1. SiO2 (amorphous, dried, strained exposed Si, 1.4 free OH/nm²), reaction HfCp(NMe2)3 → Hf(C5H5)(NMe2)2* + NMe2* (opening one of the surface's Si-O bonds; HfCp(NMe2)3 = (cyclopentadienyl)tris(dimethylamido)hafnium), 1.45 nm² supercell: ωB97M-V//r2SCAN+rVV10 (remark: r2SCAN+rVV10 missed its lab check on barriers; a lower path may exist; an unconfirmed saddle; one patch of a glass that a learned potential made; the slab has a lower form) energy of the transition state with respect to the separated reactants -2.48 eV